Calculated properties

The (110) surface of UTi2O6 [C2/m] (6.8 Å film) was studied in PBEsol, where its average distance from each atom to its closest neighbor equals 1.888 Å, its distance between the top and bottom atomic planes of the slab equals 5.861 Å and its smallest interatomic separation equals 1.799 Å.

A (11-20) slab of La2RbCsO4 [P-6m2] (d_slab = 9.3 Å) was studied in HSE06, where its average distance from each atom to its closest neighbor equals 2.452 Å, its distance between the top and bottom atomic planes of the slab equals 9.270 Å and its smallest interatomic separation equals 2.253 Å.